Relaxed structures from a DFT study of F at the coincidence interface of Al(111) with Ti-terminated TiN(111)

They can include metastable forms and reference structures, such as a clean host or a free molecule. Learned potentials proposed many of the starting structures, and made any amorphous part.

A periodic cell (Al76FN36Ti48), relaxed in r2SCAN with the first 37 atoms held:
161
Lattice="9.8873 2.4465 0 -7.0623 7.3394 0 0 0 23.5013" pbc="T T T"
N 0.51 1.651 18.989
N 8.289 2.084 19.009
N -2.309 2.472 18.959
N 5.453 2.889 18.996
N 2.589 3.69 18.996
N -0.232 4.516 18.959
N -3.041 5.292 18.959
N 4.726 5.708 18.989
N -5.85 6.094 19.009
N 1.867 6.548 19.009
N -0.931 7.368 18.989
N -3.736 8.148 18.996
Ti -0.648 2.906 20.138
Ti -3.495 3.637 20.138
Ti -1.439 5.737 20.138
Ti 3.514 6.868 20.136
Ti -6.95 7.361 20.136
Ti 0.68 7.838 20.136
Ti 4.964 1.277 20.159
Ti 2.175 2.038 20.159
Ti 7.121 3.331 20.173
Ti 4.229 4.073 20.159
Ti 1.371 4.913 20.173
Ti -4.187 6.482 20.173
Al 6.525 2.104 22.445
Al 3.789 2.462 22.415
Al 0.879 2.618 22.442
Al 5.379 4.905 22.442
Al 2.732 5.011 22.445
Al -1.953 7.204 22.442
Al -4.951 7.612 22.445
Al -1.913 2.465 22.463
Al -0.424 4.862 22.463
Al -3.245 4.953 22.463
Al 9.144 2.446 22.593
Al 1.126 7.108 22.593
Al 3.923 7.619 22.593
Al -0.481 1.645 1.302
Al 5.173 1.631 1.29
Al 2.36 1.672 1.29
Al -1.872 4.097 1.288
Al 0.987 4.097 1.277
Al 3.806 4.085 1.29
Al 6.59 4.06 1.281
Al -0.447 6.524 1.299
Al -3.301 6.569 1.281
Al 5.199 6.561 1.303
Al 0.92 8.944 1.35
Al 2.418 6.527 1.354
Al -6.13 6.589 1.354
Al 0.954 0.843 3.618
Al -0.459 3.281 3.588
Al 2.367 3.265 3.61
Al 5.175 3.272 3.609
Al 7.991 3.28 3.6
Al -4.685 5.739 3.602
Al -1.872 5.732 3.593
Al 0.947 5.707 3.613
Al 3.783 5.708 3.614
Al 6.596 5.721 3.581
Al -3.282 8.184 3.619
Al -0.479 8.17 3.616
Al 2.351 8.168 3.63
Al -1.882 2.48 5.91
Al 0.939 2.479 5.923
Al 6.572 2.466 5.928
Al 9.4 2.483 5.888
Al -3.278 4.911 5.906
Al 2.367 4.889 5.91
Al 5.188 4.904 5.925
Al 0.921 7.337 5.904
Al -4.701 7.373 5.916
Al -1.886 7.358 5.941
Al 3.788 7.357 5.882
Al 3.778 2.455 5.989
Al -0.481 4.928 5.952
Al 2.403 6.537 8.109
Al -6.161 6.579 8.12
Al 0.889 8.914 8.143
Al -0.551 1.636 8.216
Al 0.975 4.092 8.223
Al 6.58 4.089 8.223
Al -3.306 6.567 8.222
Al 5.222 6.615 8.201
Al 5.155 1.581 8.348
Al 2.282 1.68 8.27
Al -1.87 4.108 8.279
Al 3.824 4.127 8.271
Al -0.441 6.5 8.376
Al 0.552 1.606 10.648
Al 8.35 2.195 10.644
Al -2.29 2.519 10.618
Al 5.455 3.009 10.609
Al 2.551 3.658 10.618
Al -0.22 4.457 10.612
Al -3.111 5.235 10.602
Al 4.656 5.717 10.649
Al -3.728 8.126 10.596
Al 1.881 6.509 10.652
Al 4.008 8.512 10.669
F -0.921 7.382 11.713
Ti -4.215 6.549 12.848
Ti 0.04 0.026 12.87
Ti 4.945 1.287 12.854
Ti 2.144 2.064 12.852
Ti -0.682 2.863 12.859
Ti 7.085 3.301 12.859
Ti -3.518 3.683 12.859
Ti 4.242 4.106 12.856
Ti 1.435 4.908 12.857
Ti -1.397 5.703 12.863
Ti 3.556 6.953 12.87
Ti 0.759 7.786 12.871
N 1.68 0.429 14.032
N -1.148 1.241 14.03
N 6.615 1.661 14.008
N 3.784 2.475 14.032
N 0.964 3.279 14.027
N -1.864 4.091 14.019
N 5.898 4.506 14.028
N -4.684 4.912 14.027
N 3.076 5.323 14.034
N 0.257 6.143 14.003
N -2.561 6.962 14.002
N 2.386 8.18 14.03
Ti 3.319 0.837 15.24
Ti 0.497 1.651 15.243
Ti 8.267 2.061 15.242
Ti -2.326 2.472 15.233
Ti 5.438 2.876 15.241
Ti 2.614 3.687 15.237
Ti -0.214 4.512 15.237
Ti -3.04 5.321 15.235
Ti 4.729 5.727 15.244
Ti -5.867 6.132 15.238
Ti 1.901 6.548 15.242
Ti -0.919 7.365 15.229
N 0.03 0.018 16.511
N 4.969 1.247 16.508
N 2.145 2.055 16.511
N -0.679 2.873 16.5
N 7.088 3.284 16.506
N -3.512 3.686 16.499
N 4.255 4.096 16.512
N 1.429 4.914 16.506
N -1.391 5.733 16.496
N -4.211 6.538 16.505
N 3.55 6.947 16.511
N 0.727 7.773 16.508
Ti -1.147 1.236 17.777
Ti 6.62 1.661 17.776
Ti 3.789 2.464 17.777
Ti 0.967 3.277 17.771
Ti -1.861 4.094 17.761
Ti 5.904 4.501 17.772
Ti -4.692 4.905 17.777
Ti 3.067 5.317 17.774
Ti 0.256 6.143 17.779
Ti -2.564 6.953 17.772
Ti -5.382 7.752 17.774
Ti 2.377 8.172 17.782

A periodic cell (Al76FN36Ti48), relaxed in r2SCAN with the first 37 atoms held:
161
Lattice="9.8873 2.4465 0 -7.0623 7.3394 0 0 0 23.5013" pbc="T T T"
N 0.51 1.651 18.989
N 8.289 2.084 19.009
N -2.309 2.472 18.959
N 5.453 2.889 18.996
N 2.589 3.69 18.996
N -0.232 4.516 18.959
N -3.041 5.292 18.959
N 4.726 5.708 18.989
N -5.85 6.094 19.009
N 1.867 6.548 19.009
N -0.931 7.368 18.989
N -3.736 8.148 18.996
Ti -0.648 2.906 20.138
Ti -3.495 3.637 20.138
Ti -1.439 5.737 20.138
Ti 3.514 6.868 20.136
Ti -6.95 7.361 20.136
Ti 0.68 7.838 20.136
Ti 4.964 1.277 20.159
Ti 2.175 2.038 20.159
Ti 7.121 3.331 20.173
Ti 4.229 4.073 20.159
Ti 1.371 4.913 20.173
Ti -4.187 6.482 20.173
Al 6.525 2.104 22.445
Al 3.789 2.462 22.415
Al 0.879 2.618 22.442
Al 5.379 4.905 22.442
Al 2.732 5.011 22.445
Al -1.953 7.204 22.442
Al -4.951 7.612 22.445
Al -1.913 2.465 22.463
Al -0.424 4.862 22.463
Al -3.245 4.953 22.463
Al 9.144 2.446 22.593
Al 1.126 7.108 22.593
Al 3.923 7.619 22.593
Al -0.47 1.649 1.299
Al 5.184 1.633 1.291
Al 2.37 1.675 1.289
Al -1.861 4.097 1.288
Al 0.998 4.098 1.272
Al 3.817 4.089 1.292
Al 6.604 4.066 1.278
Al -0.438 6.524 1.297
Al -6.115 6.596 1.348
Al -3.292 6.568 1.274
Al 5.216 6.565 1.302
Al 2.433 6.527 1.351
Al 0.924 8.946 1.351
Al 0.968 0.856 3.609
Al -0.444 3.281 3.587
Al 2.382 3.279 3.609
Al 5.189 3.282 3.61
Al 8.006 3.298 3.598
Al -4.67 5.744 3.594
Al -1.86 5.74 3.591
Al 0.961 5.71 3.599
Al 3.802 5.72 3.612
Al 6.606 5.73 3.589
Al -3.276 8.191 3.609
Al -0.469 8.172 3.613
Al 2.377 8.179 3.613
Al -1.872 2.496 5.922
Al 0.95 2.499 5.949
Al 6.592 2.463 5.907
Al 9.415 2.488 5.874
Al -3.256 4.912 5.933
Al -0.471 4.909 5.925
Al 2.394 4.914 5.91
Al 5.218 4.918 5.944
Al 0.958 7.348 5.875
Al -4.695 7.39 5.913
Al -1.879 7.354 5.943
Al 3.802 7.376 5.876
Al 3.786 2.478 5.96
Al -6.18 6.644 8.137
Al 2.484 6.573 8.133
Al 0.922 8.893 8.129
Al -0.545 1.676 8.193
Al 6.597 4.016 8.222
Al 1.046 4.14 8.222
Al -0.417 6.468 8.195
Al -3.35 6.611 8.224
Al 5.249 6.634 8.193
Al 5.179 1.603 8.279
Al 2.331 1.704 8.285
Al 3.844 4.12 8.278
F -1.866 4.11 9.582
Al 0.505 1.631 10.645
Al -2.299 2.443 10.615
Al 5.462 2.938 10.63
Al 2.547 3.68 10.627
Al -0.21 4.546 10.614
Al -3.069 5.308 10.614
Al 4.71 5.732 10.646
Al -0.906 7.385 10.649
Al -3.698 8.128 10.629
Al 8.297 2.085 10.681
Al -5.853 6.093 10.679
Al 1.866 6.563 10.68
Ti 4.967 1.254 12.849
Ti 2.146 2.058 12.847
Ti 4.252 4.098 12.847
Ti 0.025 0.021 12.873
Ti -0.679 2.875 12.856
Ti 7.081 3.278 12.865
Ti -3.514 3.688 12.857
Ti 1.442 4.917 12.864
Ti -1.391 5.739 12.858
Ti -4.219 6.554 12.864
Ti 3.55 6.954 12.873
Ti 0.73 7.773 12.873
N 1.674 0.428 14.03
N -1.153 1.245 14.022
N 6.613 1.655 14.031
N 3.789 2.468 14.027
N 0.967 3.281 14.021
N -1.861 4.098 14.015
N 5.904 4.505 14.02
N -4.686 4.913 14.022
N 3.081 5.319 14.03
N 0.258 6.139 14.023
N -2.567 6.958 14.021
N 2.377 8.176 14.034
Ti 3.319 0.835 15.239
Ti 0.496 1.653 15.239
Ti 8.267 2.061 15.245
Ti -2.329 2.464 15.235
Ti 5.438 2.876 15.239
Ti 2.611 3.69 15.239
Ti -0.213 4.509 15.235
Ti -3.041 5.32 15.235
Ti 4.731 5.726 15.239
Ti -5.862 6.132 15.245
Ti 1.902 6.547 15.245
Ti -0.921 7.361 15.24
N 0.029 0.017 16.511
N 4.967 1.247 16.51
N 2.146 2.055 16.51
N -0.68 2.873 16.498
N 7.088 3.285 16.506
N -3.511 3.685 16.498
N 4.255 4.094 16.51
N 1.43 4.912 16.506
N -1.392 5.731 16.498
N -4.212 6.538 16.506
N 3.55 6.947 16.511
N 0.727 7.772 16.511
Ti -1.146 1.237 17.78
Ti 6.62 1.661 17.776
Ti 3.789 2.464 17.777
Ti 0.968 3.275 17.774
Ti -1.861 4.094 17.761
Ti 5.903 4.501 17.774
Ti -4.693 4.903 17.779
Ti 3.069 5.316 17.776
Ti 0.256 6.142 17.78
Ti -2.566 6.952 17.774
Ti -5.384 7.753 17.776
Ti 2.376 8.172 17.784

A periodic cell (Al77FN36Ti48), relaxed in r2SCAN with the first 37 atoms held:
162
Lattice="9.8873 2.4465 0 -7.0623 7.3394 0 0 0 23.5013" pbc="T T T"
N 0.51 1.651 18.989
N 8.289 2.084 19.009
N -2.309 2.472 18.959
N 5.453 2.889 18.996
N 2.589 3.69 18.996
N -0.232 4.516 18.959
N -3.041 5.292 18.959
N 4.726 5.708 18.989
N -5.85 6.094 19.009
N 1.867 6.548 19.009
N -0.931 7.368 18.989
N -3.736 8.148 18.996
Ti -0.648 2.906 20.138
Ti -3.495 3.637 20.138
Ti -1.439 5.737 20.138
Ti 3.514 6.868 20.136
Ti -6.95 7.361 20.136
Ti 0.68 7.838 20.136
Ti 4.964 1.277 20.159
Ti 2.175 2.038 20.159
Ti 7.121 3.331 20.173
Ti 4.229 4.073 20.159
Ti 1.371 4.913 20.173
Ti -4.187 6.482 20.173
Al 6.525 2.104 22.445
Al 3.789 2.462 22.415
Al 0.879 2.618 22.442
Al 5.379 4.905 22.442
Al 2.732 5.011 22.445
Al -1.953 7.204 22.442
Al -4.951 7.612 22.445
Al -1.913 2.465 22.463
Al -0.424 4.862 22.463
Al -3.245 4.953 22.463
Al 9.144 2.446 22.593
Al 1.126 7.108 22.593
Al 3.923 7.619 22.593
Al -0.457 1.639 1.292
Al 5.194 1.625 1.284
Al 2.38 1.667 1.282
Al -1.852 4.086 1.286
Al 1.008 4.088 1.268
Al 3.828 4.078 1.284
Al 6.613 4.054 1.272
Al -0.427 6.517 1.293
Al 2.442 6.523 1.343
Al -6.113 6.584 1.347
Al -3.287 6.562 1.273
Al 5.218 6.552 1.295
Al 0.941 8.937 1.345
Al 0.99 0.845 3.6
Al -0.427 3.268 3.575
Al 2.404 3.265 3.592
Al 5.211 3.269 3.593
Al 8.022 3.277 3.583
Al -4.658 5.73 3.587
Al -1.843 5.724 3.579
Al 0.987 5.698 3.59
Al 3.815 5.697 3.601
Al 6.624 5.716 3.571
Al -3.247 8.179 3.591
Al -0.445 8.161 3.609
Al 2.39 8.16 3.606
Al 9.447 2.474 5.83
Al -1.861 2.473 5.879
Al 0.992 2.472 5.899
Al 3.812 2.454 5.948
Al 6.607 2.461 5.903
Al -3.248 4.907 5.901
Al -0.437 4.893 5.897
Al 2.398 4.884 5.909
Al 5.227 4.895 5.921
Al -1.846 7.346 5.918
Al 0.977 7.33 5.871
Al 3.825 7.328 5.855
Al -4.642 7.372 5.877
Al -6.065 6.543 8.012
Al -0.479 1.654 8.109
Al 2.453 6.53 8.131
Al 0.989 8.948 8.07
Al 2.352 1.647 8.249
Al 1.007 4.063 8.248
Al 6.629 4.066 8.246
Al -0.372 6.478 8.204
Al -3.247 6.555 8.248
Al 5.255 6.586 8.21
Al 5.23 1.584 8.276
Al -1.84 4.09 8.255
Al 3.854 4.094 8.252
Al 0.577 1.946 10.586
Al -2.27 2.487 10.636
Al 5.356 2.936 10.633
Al 2.586 3.779 10.636
Al -0.236 4.623 10.634
Al -2.938 5.231 10.639
Al -5.613 5.852 10.572
Al -3.74 8.123 10.636
F 0.01 0.018 10.664
Al 7.976 2.038 10.656
Al 4.74 5.64 10.653
Al 1.838 6.602 10.683
Al -1 7.35 10.654
Ti 0.022 0.025 12.846
Ti 4.966 1.259 12.858
Ti 2.147 2.067 12.851
Ti -0.685 2.885 12.863
Ti 7.069 3.298 12.867
Ti -3.519 3.697 12.87
Ti 4.248 4.103 12.87
Ti 1.428 4.917 12.871
Ti -1.392 5.74 12.882
Ti -4.21 6.547 12.857
Ti 3.547 6.951 12.864
Ti 0.715 7.777 12.877
N 1.662 0.426 14.02
N -1.147 1.239 14.021
N 6.61 1.663 14.036
N 3.785 2.47 14.038
N 0.964 3.282 14.028
N -1.864 4.102 14.032
N 5.899 4.512 14.038
N -4.692 4.916 14.027
N 3.074 5.325 14.038
N 0.254 6.143 14.038
N -2.571 6.961 14.034
N 2.377 8.19 14.025
Ti 3.314 0.837 15.239
Ti 0.496 1.653 15.236
Ti 8.264 2.064 15.241
Ti -2.33 2.468 15.239
Ti 5.435 2.877 15.248
Ti 2.606 3.694 15.247
Ti -0.214 4.51 15.247
Ti -3.045 5.321 15.244
Ti 4.726 5.731 15.246
Ti -5.866 6.136 15.238
Ti 1.901 6.552 15.245
Ti -0.924 7.369 15.248
N 0.028 0.018 16.511
N 4.964 1.249 16.514
N 2.143 2.055 16.511
N -0.68 2.873 16.5
N 7.087 3.286 16.507
N -3.512 3.686 16.503
N 4.253 4.097 16.514
N 1.429 4.916 16.509
N -1.394 5.733 16.503
N -4.216 6.54 16.506
N 3.547 6.951 16.511
N 0.726 7.775 16.512
Ti -1.146 1.237 17.778
Ti 6.62 1.662 17.78
Ti 3.788 2.464 17.779
Ti 0.966 3.275 17.776
Ti -1.862 4.095 17.766
Ti 5.902 4.503 17.776
Ti -4.695 4.905 17.781
Ti 3.067 5.317 17.779
Ti 0.256 6.143 17.781
Ti -2.567 6.954 17.776
Ti -5.385 7.753 17.776
Ti 2.376 8.173 17.782

A slab (Al77FN36Ti48, net moment 6.1 μB), relaxed in r2SCAN with the first 37 atoms held:
162
Lattice="9.8873 2.4465 0 -7.0623 7.3394 0 0 0 34.39" pbc="T T F"
N 0.51 1.651 12.613
N 8.289 2.085 12.632
N -2.309 2.472 12.582
N 5.453 2.889 12.619
N 2.589 3.69 12.619
N -0.232 4.516 12.582
N -3.04 5.293 12.582
N 4.727 5.708 12.613
N -5.85 6.095 12.632
N 1.868 6.548 12.632
N -0.93 7.368 12.613
N -3.735 8.148 12.619
Ti 4.965 1.277 13.782
Ti 2.176 2.038 13.782
Ti -0.648 2.907 13.762
Ti 7.121 3.331 13.797
Ti -3.494 3.637 13.762
Ti 4.229 4.073 13.782
Ti 1.372 4.914 13.797
Ti -1.438 5.737 13.762
Ti -4.186 6.482 13.797
Ti 3.514 6.868 13.76
Ti -6.95 7.361 13.76
Ti 0.68 7.838 13.76
Al 3.79 2.463 16.039
Al 6.525 2.105 16.068
Al -1.913 2.465 16.087
Al 0.879 2.618 16.066
Al -0.423 4.862 16.087
Al 5.38 4.905 16.066
Al -3.244 4.954 16.087
Al 2.732 5.011 16.068
Al -1.952 7.204 16.066
Al -4.95 7.612 16.068
Al 9.144 2.447 16.217
Al 1.126 7.108 16.217
Al 3.923 7.62 16.217
F 5.438 2.872 5.225
Ti 0.013 0.016 6.505
Ti 4.964 1.234 6.485
Ti 2.121 2.05 6.509
Ti -0.693 2.868 6.504
Ti 7.094 3.283 6.487
Ti -3.503 3.709 6.509
Ti 4.252 4.101 6.486
Ti 1.444 4.902 6.505
Ti -1.388 5.738 6.504
Ti -4.209 6.553 6.505
Ti 3.56 6.94 6.506
Ti 0.744 7.75 6.511
N -1.142 1.242 7.647
N 6.615 1.651 7.627
N 3.791 2.464 7.629
N 0.96 3.28 7.649
N -1.857 4.098 7.646
N 5.907 4.5 7.626
N -4.687 4.913 7.648
N 3.074 5.325 7.65
N 0.259 6.13 7.648
N -2.569 6.94 7.648
N 2.382 8.17 7.649
N 1.668 0.419 7.651
Ti 3.323 0.832 8.862
Ti 0.492 1.646 8.865
Ti 8.264 2.06 8.861
Ti -2.329 2.457 8.858
Ti 5.438 2.871 8.855
Ti 2.616 3.689 8.862
Ti -0.212 4.505 8.861
Ti -3.039 5.321 8.864
Ti 4.727 5.719 8.86
Ti -5.863 6.13 8.865
Ti 1.907 6.54 8.867
Ti -0.923 7.361 8.86
N 0.027 0.014 10.135
N 4.968 1.246 10.132
N 2.146 2.052 10.135
N -0.68 2.87 10.126
N 7.087 3.281 10.128
N -3.511 3.682 10.125
N 4.258 4.091 10.132
N 1.432 4.91 10.132
N -1.391 5.731 10.126
N -4.213 6.537 10.132
N 3.55 6.943 10.135
N 0.729 7.77 10.134
Ti -1.146 1.236 11.402
Ti 6.62 1.66 11.398
Ti 3.79 2.462 11.4
Ti 0.969 3.274 11.397
Ti -1.861 4.093 11.384
Ti 5.904 4.5 11.395
Ti -4.693 4.903 11.402
Ti 3.071 5.315 11.4
Ti 0.257 6.142 11.402
Ti -2.565 6.953 11.397
Ti -5.382 7.753 11.4
Ti 2.376 8.172 11.406
Al -0.464 1.649 18.426
Al 5.186 1.635 18.418
Al 2.377 1.673 18.416
Al -1.858 4.095 18.412
Al 0.998 4.096 18.402
Al 3.814 4.091 18.419
Al 6.602 4.071 18.409
Al -0.436 6.525 18.422
Al -3.286 6.564 18.404
Al 5.214 6.56 18.426
Al 2.431 6.535 18.479
Al -6.112 6.591 18.48
Al 0.933 8.953 18.482
Al 0.962 0.855 20.743
Al -0.447 3.287 20.702
Al 2.38 3.286 20.735
Al 5.194 3.285 20.734
Al 8.011 3.288 20.724
Al -4.675 5.742 20.724
Al -1.865 5.732 20.702
Al 0.964 5.721 20.725
Al 3.802 5.726 20.747
Al 6.615 5.73 20.703
Al -3.278 8.188 20.733
Al -0.467 8.17 20.742
Al 2.377 8.179 20.751
Al -1.872 2.486 23.02
Al 0.948 2.49 23.045
Al 6.595 2.478 23.047
Al 9.422 2.495 23.035
Al -3.281 4.93 23.023
Al -0.457 4.922 23.017
Al 2.377 4.927 23.048
Al 5.199 4.934 23.046
Al -4.7 7.389 23.05
Al -1.874 7.367 23.042
Al 0.954 7.363 23.032
Al 3.791 7.382 23.037
Al 3.777 2.485 23.067
Al -0.525 1.678 25.347
Al -1.871 4.117 25.343
Al 0.976 4.115 25.325
Al 6.591 4.105 25.334
Al -0.429 6.502 25.332
Al -6.154 6.634 25.327
Al -3.296 6.584 25.332
Al 2.435 6.568 25.323
Al 0.915 8.95 25.32
Al 5.175 1.623 25.371
Al 2.337 1.71 25.37
Al 3.83 4.128 25.375
Al 5.223 6.631 25.363
Al 0.761 1.373 27.715
Al -2.075 2.45 27.662
Al 5.455 3.065 27.697
Al 2.427 3.587 27.681
Al -0.306 4.754 27.659
Al -3.116 5.14 27.672
Al 4.446 5.611 27.746
Al -0.796 7.688 27.724
Al -3.537 8.097 27.685
Al 8.435 2.14 27.894
Al 1.8 6.605 27.917
Al 4.1 8.384 27.871

A slab (Al77FN36Ti48, net moment 6.3 μB), relaxed in r2SCAN with the first 37 atoms held:
162
Lattice="9.8873 2.4465 0 -7.0623 7.3394 0 0 0 34.39" pbc="T T F"
N 0.51 1.651 12.613
N 8.289 2.085 12.632
N -2.309 2.472 12.582
N 5.453 2.889 12.619
N 2.589 3.69 12.619
N -0.232 4.516 12.582
N -3.04 5.293 12.582
N 4.727 5.708 12.613
N -5.85 6.095 12.632
N 1.868 6.548 12.632
N -0.93 7.368 12.613
N -3.735 8.148 12.619
Ti 4.965 1.277 13.782
Ti 2.176 2.038 13.782
Ti -0.648 2.907 13.762
Ti 7.121 3.331 13.797
Ti -3.494 3.637 13.762
Ti 4.229 4.073 13.782
Ti 1.372 4.914 13.797
Ti -1.438 5.737 13.762
Ti -4.186 6.482 13.797
Ti 3.514 6.868 13.76
Ti -6.95 7.361 13.76
Ti 0.68 7.838 13.76
Al 3.79 2.463 16.039
Al 6.525 2.105 16.068
Al -1.913 2.465 16.087
Al 0.879 2.618 16.066
Al -0.423 4.862 16.087
Al 5.38 4.905 16.066
Al -3.244 4.954 16.087
Al 2.732 5.011 16.068
Al -1.952 7.204 16.066
Al -4.95 7.612 16.068
Al 9.144 2.447 16.217
Al 1.126 7.108 16.217
Al 3.923 7.62 16.217
F 2.377 8.173 5.158
Ti 4.985 1.242 6.504
Ti 2.133 2.04 6.503
Ti -0.683 2.852 6.505
Ti 7.074 3.29 6.512
Ti -3.526 3.697 6.505
Ti 4.25 4.111 6.504
Ti 1.432 4.896 6.513
Ti -1.373 5.737 6.504
Ti -4.2 6.547 6.513
Ti 3.531 6.971 6.473
Ti -7.047 7.327 6.473
Ti 0.76 7.774 6.473
N 1.669 0.418 7.644
N -1.152 1.234 7.641
N 6.621 1.65 7.644
N 3.79 2.464 7.633
N 0.964 3.272 7.645
N -1.86 4.095 7.627
N 5.903 4.507 7.645
N -4.692 4.911 7.641
N 3.078 5.323 7.644
N 0.263 6.138 7.641
N -2.56 6.951 7.645
N 2.377 8.172 7.701
Ti 3.325 0.835 8.864
Ti 0.496 1.642 8.859
Ti 8.256 2.066 8.869
Ti -2.333 2.467 8.859
Ti 5.432 2.875 8.864
Ti 2.612 3.68 8.864
Ti -0.215 4.499 8.859
Ti -3.033 5.317 8.859
Ti 4.726 5.726 8.859
Ti -5.85 6.133 8.869
Ti 1.901 6.53 8.869
Ti -0.915 7.36 8.859
N 0.029 0.014 10.134
N 4.969 1.245 10.134
N 2.145 2.051 10.134
N -0.679 2.87 10.124
N 7.088 3.283 10.13
N -3.511 3.684 10.124
N 4.255 4.093 10.134
N 1.431 4.91 10.13
N -1.39 5.729 10.123
N -4.212 6.536 10.13
N 3.549 6.945 10.134
N 0.729 7.77 10.134
Ti 1.679 0.415 11.401
Ti -1.144 1.237 11.403
Ti 6.619 1.659 11.401
Ti 3.79 2.462 11.403
Ti 0.969 3.276 11.397
Ti -1.86 4.094 11.385
Ti 5.905 4.499 11.397
Ti -4.692 4.902 11.403
Ti 3.072 5.314 11.401
Ti 0.257 6.142 11.403
Ti -2.567 6.952 11.397
Ti 2.377 8.171 11.405
Al -0.465 1.649 18.427
Al 5.185 1.635 18.418
Al 2.376 1.673 18.416
Al -1.859 4.095 18.412
Al 0.997 4.096 18.403
Al 3.813 4.092 18.42
Al 6.6 4.072 18.409
Al -0.437 6.525 18.423
Al -3.287 6.565 18.404
Al 5.213 6.56 18.426
Al 2.43 6.535 18.479
Al -6.113 6.591 18.48
Al 0.932 8.954 18.482
Al 0.961 0.855 20.743
Al -0.448 3.288 20.702
Al 2.379 3.287 20.735
Al 5.193 3.286 20.735
Al 8.01 3.288 20.724
Al -4.676 5.743 20.724
Al -1.867 5.733 20.703
Al 0.962 5.721 20.726
Al 3.801 5.727 20.748
Al 6.614 5.73 20.704
Al -3.279 8.188 20.734
Al -0.468 8.171 20.742
Al 2.376 8.179 20.751
Al -1.874 2.486 23.02
Al 0.946 2.491 23.045
Al 6.595 2.478 23.047
Al 9.421 2.495 23.035
Al -3.283 4.931 23.023
Al -0.459 4.923 23.018
Al 2.375 4.928 23.048
Al 5.197 4.933 23.046
Al -4.701 7.389 23.05
Al -1.875 7.368 23.043
Al 0.953 7.362 23.034
Al 3.79 7.382 23.037
Al 3.776 2.484 23.068
Al -0.528 1.677 25.346
Al -1.873 4.117 25.343
Al 0.973 4.116 25.326
Al 6.589 4.105 25.335
Al -0.43 6.504 25.335
Al -6.155 6.634 25.329
Al -3.298 6.585 25.332
Al 2.434 6.567 25.324
Al 0.914 8.95 25.32
Al 5.173 1.624 25.373
Al 2.332 1.711 25.37
Al 3.827 4.127 25.376
Al 5.223 6.63 25.362
Al 0.751 1.375 27.716
Al -2.081 2.452 27.663
Al 5.448 3.069 27.697
Al 2.42 3.587 27.683
Al -0.31 4.755 27.66
Al -3.121 5.141 27.672
Al 4.433 5.615 27.744
Al -0.809 7.688 27.73
Al -3.548 8.099 27.684
Al 8.422 2.143 27.896
Al 1.79 6.612 27.914
Al 4.093 8.389 27.879
